When hexagonal AuAgCs2Te2 (P-6m2) (+1% uniaxial strain along [0001]) is calculated with r²SCAN50, the calculated minimum vertical band gap is 2.646 eV, the energy difference ΔE with respect to the unstrained lattice is 0.380 meV atom⁻¹ and the tension-positive uniaxial stress is 0.336 GPa. When orthorhombic Li2CsP (Pmmn) is calculated with mTASK, the calculated minimum vertical band gap is 3.665 eV. We ran DFT-HSE06 on orthorhombic TaCs3S2Se2 (Fmm2) (-1% biaxial strain in the (001) plane) and found that its calculated minimum vertical band gap is 3.422 eV, its energy difference ΔE with respect to the unstrained lattice is 0.833 meV atom⁻¹ and its avg. in-plane stress (+ = tension) is -0.341 GPa. We ran WC on monoclinic ordered Sn0.1Si0.3Ge0.6 (Cm) and found that its calculated minimum vertical band gap is 0.415 eV.